First-principles data

| formula | space group | case | method | remark | result |
|---|---|---|---|---|---|
| aqueous Ge-Si scission with F⁻ as the etching species (GeH2(OH)-SiH3 cluster for SiGe) | - | microsolvated by 3 extra waters, 1 mol/L etchant, direct reaction without forming an adduct, not the most favorable path found | LC-ωPBE-D3(BJ)/SMD//B3LYP-D4 | this method missed its lab check; rough, as a constrained structure stands in for a saddle; ωB97M-V's barriers for Ge and SiGe are far above those from measured etch rates | Gibbs energy barrier at 25 °C (largest rise from the reactants or any minimum reached first) 157.1 kJ/mol |
| an N vacancy with added O near the interface of Si3N4 on Si(001) | - | 0.1 Å into the Si from interface 1 | HISS | one site in one model; not checked against measurements | binding energy (positive if bound) relative to a free O atom (charge +1 before and after) 8.53 eV; binding energy (positive if bound) relative to a free O atom (charge 0 before and after) 8.35 eV; binding energy (positive if bound) relative to a free O atom (charge -1 before and after) 7.93 eV; binding energy (positive if bound) relative to a free O atom (Fermi level at the VBM of Si) 8.53 eV; binding energy (positive if bound) relative to a free O atom (Fermi level at mid-gap of Si) 8.36 eV; binding energy (positive if bound) relative to a free O atom (Fermi level at the CBM of Si) 8.11 eV |
| the aqueous conversion of [YF3(OH)(H2O)2]⁻ (distorted octahedral, singlet) to [YF3(OH)(H2O)3]⁻ (capped trigonal prismatic, singlet) | - | balanced by liquid water | ωB97M-V/SMD//B3LYP-D4 with no outer waters | not checked against measurements | standard Gibbs energy change at 25 °C 25.1 kJ/mol |
| methyl-functionalized amorphous SiO2 (model of SiOCH) with 2.8 Si-CH3/nm² and 1.4 OH/nm² | - | reaction O-H* + Si3H8 → O-SiH(SiH3)2* + H2, 1.45 nm² surface unit cell, gas-phase pressure of 10 Pa | transition-state theory on HSE06-D3(BJ)//r2SCAN+rVV10 | not checked against measurements; one patch of a glass that a learned potential made; the slab may have a lower form | log10 of the rate constant of desorption of the gaseous product in s⁻¹ (250 °C) 12.6 |
| gas-phase reaction Co(MeCp)(cod) → Co(cod) + MeCp | - | cod: 1,5-cyclooctadiene | CCSD(T)//PBE0-D3(BJ) | not checked against measurements; the program warned about an electronic state | bond dissociation enthalpy at 298 K 484.8 kJ/mol |
| two-atom system of uncharged Be and K in free space | - | lowest state found, E(AB) − E(A) − E(B) | scalar-relativistic ωB97M-V | not checked against measurements | interaction energy (0.3 Å apart) 835.6 eV; interaction energy (0.35 Å apart) 584.5 eV; interaction energy (0.4 Å apart) 421.2 eV; interaction energy (0.45 Å apart) 312.9 eV; interaction energy (0.5 Å apart) 239.7 eV; interaction energy (0.6 Å apart) 152.4 eV |
| Ti2N (dititanium nitride) | P42/mnm, tetragonal | W in solid solution, rich limits from the elemental reference phases or the onset of spontaneous vacancy formation, neglecting secondary compound phases | PBEsol on r2SCAN geometries | the same calculation in r2SCAN missed its lab check | equilibrium activation energy of diffusion by Ti vacancies, from its most stable site (Ti-rich) 7.42 eV; equilibrium activation energy of diffusion by Ti vacancies, from its most stable site (N-rich) 5.21 eV |
| bare TiN(100) | - | reaction Ru(EtCp)2 → C14H17Ru* + H* (by C-H scission, on the surface's metal atoms; Ru(EtCp)2 = bis(ethylcyclopentadienyl)ruthenium) at a full inhibitor layer of trimethoxy(phenyl)silane (bound by SiPh(OMe)3 → SiC8H11O2* + CH3O*; 1.1 per nm²), less one molecule per cell,, 1.78 nm² cell, gas at 10 Pa | transition-state theory on optB88-vdW//r2SCAN+rVV10 | not checked against measurements; from a constrained structure, not a true saddle; other bonds change too; with estimated vibrations | Arrhenius activation energy of the reaction from the adsorbed state (250 °C) 1.00 eV; log10 of the rate constant of the reaction from the adsorbed state in s⁻¹ (250 °C) 3.9; log10 of the reverse rate constant in s⁻¹ (250 °C) 11.5; log10 of the reaction probability per collision (250 °C) -2.4 |
| the gas-phase reaction SiH2Me2 → SiH2Me + Me | - | - | PBE0-D3(BJ) | - | Si-C distance to the leaving ligand in the reactant 1.871 Å; total Wiberg-Mayer bond order to the leaving ligand 0.93; relaxed force constant of the bond that breaks 288 N/m; Bader charge on the leaving ligand in the reactant -0.69 e; electronic dissociation energy to unrelaxed fragments 418 kJ/mol |
| MoSi2 | I4/mmm | randomly placed P atoms on Si sites, 3.2 per 100 lattice sites, or 5% of the Si sites | r2SCAN on PBEsol geometries | - | density of states at the Fermi level 0.11 states/(eV atom) |
| clean GaN(11-20) surface | - | reaction Ga(CH3)3(g) → Ga(CH3)2* + CH3* (dissociative adsorption; Ga(CH3)2 goes to the N atom and CH3 to the Ga atom) at two bonded surface atoms (bare Ga and bare N), 1.14 nm² slab cell | RPBE//r2SCAN+rVV10 | not checked against measurements | reaction energy (from the separated reactants to the product) -0.66 eV |
| surface-hydroxylated m-HfO2(-111) (2.3 OH_t and 2.3 OH_br per nm²) | - | Hf atom (in C6H17HfN2O; bonded to 2 N and O, and to 2 O of the surface) of the adsorbed product of the step O-Hf(NEtMe)3* + H2O → O-Hf(NEtMe)2(OH)* + HNEtMe (earlier: Hf(NEtMe)4 binds at O-H and loses NEtMe as HNEtMe), adsorbed at a surface density of 0.76 × 10¹⁴ per cm² | HSE06 ΔSCF on r2SCAN+rVV10 geometries | not checked against measurements; the product may have lower forms; less sure for a transition metal in a compound | core-level Hf 4f7/2 binding-energy shift (relative to Hf bonded to 4 N in gaseous Hf(NEtMe)4) 0.67 eV |
| bare Mo(110) | - | tetrakis(dimethylamido)hafnium adsorbed on a full inhibitor layer of bis(dimethylamino)dimethylsilane (bound by SiMe2(NMe2)2 → SiC6H17N2* + ½ H2; 2.0 per nm²), less one molecule per cell,, 1.54 nm² cell | transition-state theory on r2SCAN+rVV10 | not checked against measurements; the inhibitors move aside, over an unknown barrier; with estimated vibrations | Arrhenius activation energy of molecular desorption (250 °C) 1.53 eV; log10 of the prefactor of molecular desorption in s⁻¹ (250 °C) 23.1; log10 of the rate constant of molecular desorption in s⁻¹ (150 °C) 4.9; log10 of the rate constant of molecular desorption in s⁻¹ (250 °C) 8.4; log10 of the rate constant of molecular desorption in s⁻¹ (350 °C) 10.7 |
| 4H-carborundum | - | B at an interstitial site, 4H, q = +3, point group C3v | RPBE at r2SCAN's lattice | - | mean distance from B to 4 C neighbours (for the defect's B) 1.747 Å |
| [Al(C2O4)3]³⁻ in aqueous solution | - | octahedral, singlet, ligand bound by 6 carboxyl O; ligand, in any protonation state: oxalate | ωB97M-V/SMD//B3LYP-D4 with no outer waters | - | intrinsic atomic orbital charge on Al 1.43 e; mean intrinsic atomic orbital charge per oxalate ligand -1.48 e |
| (2×1)-reconstructed Si(100) surface with each dimer atom capped by one H | - | Cl atom (bonded to Si of the surface) of reacted ClF3 (split into Cl (on Si) and 3 × F (on Si)), adsorbed at a surface density of 0.85 × 10¹⁴ per cm² | r2SCAN+rVV10 | other products may be lower | bond length Cl-Si (to the surface) 2.06 Å; height above the adsorbate-free surface's top heavy atom 1.8 Å |